DFT results

monoclinic ZnGaInO4 [P2/m], nearest-neighbor V_{In}–Si_{Ga} pair, Ga and Zn ordered in rows, charge -1, spin 1/2, on the In site with 6 O at a mean 2.19 Å, about C1 symmetry, nucleus: Zn with 5 O at 1.96 to 2.18 Å, 2.02 Å from the atom with the most spin; HSE06 hybrid DFT; ⁶⁷Zn electric quadrupole coupling e²qQ/h: 7.03 MHz; η: 0.44; atomic spin population (Voronoi partitioning): 0.006 electrons; s-orbital spin population in the atom's PAW sphere: -0.005 electrons; net p-electron spin within the atom's projector augmented-wave sphere: -0.004 electrons; integrated d spin density inside the atomic PAW sphere: 0.014 electrons
wurtzite ZnO, nearest-neighbor Zn_{i}–N_{O} pair, charge +2, spin 1/2, about C1 symmetry, nucleus: Zn with 3 O at 1.88 to 2.04 Å, 1 N at 2.04 Å and 1 Zn at 2.51 Å, 2.04 Å from the atom with the most spin; HSE06 hybrid DFT; ⁶⁷Zn electric quadrupole coupling e²qQ/h: -27.1 MHz; η: 0.42; atomic spin population (Voronoi partitioning): 0.010 electrons; s-orbital spin population in the atom's PAW sphere: -0.004 electrons; net p-electron spin within the atom's projector augmented-wave sphere: -0.001 electrons; integrated d spin density inside the atomic PAW sphere: 0.013 electrons